compound, symmetry, case, method, result
Rb2MoO2S2, C2/c, "vanadium incorporated on the Mo sublattice, 1 in every 4 substituted", r2SCAN+D3(BJ), net spin magnetisation per cell 1 Bohr magnetons; maximum local spin moment 0.334 Bohr magnetons
NbMo2SSe5, -, "neutral Nb antisite on the Mo site (next to 6 Se) in a sheet, 27 atoms per supercell", GFN1-xTB (tight binding), density of states N(E) averaged over approximately E_F ± 0.4 eV 0.635 states/eV per atom
Ca2LaInSeS3, Pm, -, MACE-MPA-0+D3(BJ) (machine-learned potential), bulk modulus B 37 GPa
PdPtCu2, P4/mmm, -, HSE06, theoretical electronic band gap 0.00 eV